crystal  space group  method  remark  energy difference ΔE with respect to the trigonal prismatic 2H phase [meV per atom]
molybdenum ditelluride (MoTe₂)  P6₃mc  HSE  doubtful: it includes the strain energy of another functional's geometry  5.53
Td-WSe2  Pmn21  r²SCAN+D3(BJ)  -  94.38